compound  symmetry  theory  shear modulus [GPa]  Young's modulus [GPa]
NiCoO3  P-1  r²SCAN+U  109  278
alpha-zinc metaphosphate  -  r²SCAN  45  116
TiZn4  R-3m  r²SCAN+rVV10  47  124
yttrium silver telluride Y4AgTe  Pnma  r²SCAN+rVV10  28  73
GdB3O6  C2/c  r²SCAN  45  122
Y5Ni2Bi intermetallic  I4/mcm  r²SCAN+rVV10  23  62
tungsten aluminum carbide W2AlC  P63/mmc  r²SCAN  76  202
SrBiGaTiO6  R3  r²SCAN+U  68  174